First-principles data

Within DFT (r2SCAN), Al on Ga's site with added H near the interface of amorphous Al2O3 on β-Ga2O3(-201) (depth 7.0 Å in β-Ga2O3 (from interface 1)) (remark: one site in one model; its depth differs with its charge; not checked against measurements) is found to have a binding energy (positive if bound) relative to interstitial H 4.3 Å into the β-Ga2O3 (Fermi level at the VBM of β-Ga2O3) of 0.01 eV, a binding energy (positive if bound) relative to interstitial H 4.3 Å into the β-Ga2O3 (Fermi level at mid-gap of β-Ga2O3) of 0.01 eV and a binding energy (positive if bound) relative to interstitial H 4.3 Å into the β-Ga2O3 (Fermi level at the CBM of β-Ga2O3) of 0.01 eV.